Calculated properties

| formula | symmetry | functional | remark | result |
|---|---|---|---|---|
| Ag<sub>2</sub>Au<sub>3</sub> | I4/mmm | rMS-RPBEl | doubtful: it includes the strain energy of another functional's geometry | heat of formation -0.05 eV per atom |
| GaPdSr | P-62m | r2SCAN | doubtful: the k-mesh, or the interpolation on it, may be too coarse | lattice parameter a 7.346 Å; cell parameter along the c axis 4.278 Å |